DFT results

zinc-blende GaP, V_Ga–Te_P, charge +1, spin 3/2, about C3v symmetry, nucleus: Ga with 4 P at 2.35 to 2.37 Å, 2.36 Å from the atom with the most spin, mean of 3 alike by PBEsol on HSE06 geometries (remark: the ground state is unsure; not a gapped ground state in this method) → Voronoi atomic spin population ρ 0.019 electrons
baddeleyite (ZrO2), H_i–Ta_Zr, charge +1, spin 1/2, about C1 symmetry, nucleus: Zr with 7 O at 2.05 to 2.28 Å, 3.43 Å from the atom with the most spin by PBEsol on HSE06 geometries (remark: this charge is never the stable one) → Voronoi atomic spin population ρ 0.009 electrons
interstitial hydrogen close to the interface between Al2SiO5 and GaN(0001), 2.5 Å into the amorphous Al2SiO5 from interface 1, the Ga face, (0001), of GaN against Al2SiO5, bonded to 1 O at charge +1, bonded to 1 Al + 1 Si at charge -1 by TASK (remark: one site in one model; includes a wider rearrangement of the stack; the same calculation in HSE06 missed its lab check) → Fermi level position above the GaN VBM where the stable charge state changes between +1 and -1 2.74 eV
TiF4 adsorbed on the Si-terminated (111) face of C54-type TiSi2 after preadsorption of 13.2 F atoms per nm², simulation cell of 1.36 nm² in the surface plane by rev-vdW-DF2 (remark: the surface itself rearranges; the layer rearranges into a lower form than its reference; an adsorbed state may be short-lived; the layer has a lower arrangement that the search missed; the search may have missed a lower arrangement of the layer; may include a further rebuilding of the surface; the layer is metastable) → d_max(Ti-F) within the adsorbate 1.76 Å
second transition state in the aqueous cleavage of the Ge-Ge bond of GeH2(OH)-GeH3 (a cluster model of germanium) by water (helped by NH3), 3 further explicit waters, etchant at 1 mol/L, associative path; at this point: Ge-Ge breaks by ωB97M-V/SMD//B3LYP-D4 → Ge-Ge Wiberg bond order (bond to the leaving group) 0.24, q_IAO(central Ge) 1.09 e, IAO atomic charge on the departing Ge atom -0.34 e
the reaction Nb(CH3)3Cl2* → Nb(CH3)2Cl2* + CH3* on Si-terminated NbSi2(10-12) precovered with 6.5 CH3 per nm², 1.53 nm² cell by optB88-vdW//rev-vdW-DF2 (remark: the same calculation in rev-vdW-DF2 missed its lab check on clean surfaces' barriers; the barrier may be far too high, as the path may not begin at the reactant's lowest pose; the saddle has no imaginary mode on a rigid slab; the surface itself rearranges; the layer rearranges into a higher form than its reference, and a lower one may exist; may include a further rebuilding of the surface; it binds differently on the clean surface) → transition-state energy relative to that on the clean surface, both referenced to the gas phase 2.44 eV
diamond (C), N_C–B_C, charge -1, Cs symmetry, atom: the defect's B, with 1 N and 3 C as neighbours by r²SCAN → highest single-atom vibrational wavenumber with all other atoms frozen 1026 cm^-1, Einstein wavenumber along the intermediate principal axis (all other atoms fixed) 1010 cm^-1, Einstein wavenumber along the softest principal axis (all other atoms fixed) 970 cm^-1
GaN(10-10), with one NH2 on each top Ga and one H on each top N, band of the free N-H stretch of hydrogen-bonded NH2 bonded to Ga (one mode per cell) at the reacting site after the step N-H* + HfCl4 → N-HfCl3* + HCl, 1.0 nm² cell by r2SCAN+rVV10 (remark: not checked against measurements; the product may have lower forms) → out-of-plane IR intensity per cell 0.0 km/mol
monoclinic HfO2, S_O–F_O, charge 0, spin 1/2, on the O site with 3 Hf at a mean 2.08 Å and the O site with 3 Hf at a mean 2.08 Å, about C1 symmetry, nucleus: S with 4 Hf at 2.40 to 3.03 Å, 1 F at 2.63 Å and 2 O at 2.73 to 2.75 Å, part of the defect, 2.4 Å from the atom with the most spin by HSE06 (remark: this charge is never the stable one) → ³³S quadrupolar coupling constant C_Q -7.04 MHz, EFG asymmetry parameter η 0.55, Voronoi atomic spin population ρ 0.018 electrons, s-orbital spin population in the atom's PAW sphere -0.001 electrons, p-projected spin magnetization within the atom's PAW sphere -0.004 electrons, d-orbital spin population in the atom's PAW sphere 0.005 electrons
TiSi (Pnma), interstitial B next to a vacancy of Ti by r²SCAN (remark: not checked against measurements; a lower pair with a displaced host atom isn't counted; only metastable, as the same atoms are lower as a pair) → relative formation energy of B (most stable site = 0) under extreme Ti-rich conditions, at which a native defect forms at no energy cost 6.09 eV, relative formation energy of B (most stable site = 0) under extreme Si-rich conditions, at which a native defect forms at no energy cost 0.00 eV, relative formation energy of B (most stable site = 0) at chemical potentials midway between the two limits 2.58 eV
bixbyite In2O3, Zr_In–Mg_In, charge +1, spin 1/2, on the In site with 6 O at a mean 2.18 Å and the In site with 6 O at a mean 2.19 Å, about C1 symmetry, nucleus: O with 1 Mg at 2.19 Å and 2 In at 2.19 to 2.29 Å, with the most spin by DD-PBE0 on HSE06 geometries → ¹⁷O Fermi contact term -41.5 MHz, anisotropic ¹⁷O hyperfine coupling constant b (A∥ = a + 2b) -116 MHz, ¹⁷O nuclear quadrupole coupling e²Qq/h -13.6 MHz, Voronoi atomic spin population ρ 0.775 electrons
the aqueous cleavage of the Al-O bond of Al(OH)2(H2O)-OAl(OH)2(H2O) (a cluster model of Al2O3) by HO2⁻ (keeping its O-O bond), 3 further explicit waters, etchant at 1 mol/L, a path on which the metal first binds the new group by PBE0-D3(BJ)/SMD//B3LYP-D4 (remark: this method missed its lab check; the metal has fewer neighbors than in many solids, so may react far more easily than its film; the metal may hold too few waters; ωB97M-V's barriers on metals are below measured ones; forms with a further bridge, which can be much lower, were left out) → maximum Gibbs energy rise from the reactants or any minimum to a later transition state at 25 °C 43.3 kJ/mol, log10 of the pseudo-first-order Eyring rate constant per bond in s⁻¹ at 25 °C and 1 mol/L etchant 5.2
Ti(OiPr)4 adsorbed on hydroxylated rutile SnO2(110), with 4.7 terminal OH and 4.7 bridging OH per nm², coverage 0.58 per nm², reacted: TiC12H29O4 (with H from the surface, on O) by ωB97M-V//r2SCAN+rVV10 (remark: not checked against measurements; depends on the slab's thickness; other products may be lower) → reactive adsorption energy E_ads vs. gas-phase adsorbate (more negative = stronger binding) -1.81 eV
clean (-111) facet of m-ZrO2, reaction Zr(OCH3)3* + CH3OH(g) → Zr(OCH3)4* + H* (on O) at a top Zr atom (originally bonded to 6 O), lateral cell area of 1.33 nm² by rev-vdW-DF2//r2SCAN+rVV10 (remark: not checked against measurements; a state may be metastable) → ΔE_rxn for the ligand-uptake step -0.73 eV
gas-phase dissociative electron attachment e⁻ + MgCpCl → MgCp⁻ + Cl by PBE0-D3(BJ)//ωB97X-D3(BJ) (remark: not checked against measurements) → minimum energy thermochemically required for the reaction at 0 K 3.87 eV
tetragonal TiSrO3 (I4/mcm), H_i–V_O, +1 charge state, O site with O–Ti 1.96 Å ×2 and O–Sr 2.67–2.85 Å ×4 by r²SCAN (remark: the H fills the vacancy) → mean QTAIM charge q(Ti) of 2 atoms 2.0 Å from the centre of the defect 2.23 e, mean QTAIM charge q(O) of 8 atoms 2.7 Å from the centre of the defect -1.31 e, mean QTAIM charge q(Sr) of 2 atoms 2.7 Å from the centre of the defect 1.62 e, mean QTAIM charge q(Sr) of 2 atoms 2.9 Å from the centre of the defect 1.62 e, Bader charge of one O atom 3.8 Å from the defect center -1.29 e, mean QTAIM charge q(O) of 2 atoms 3.9 Å from the centre of the defect -1.28 e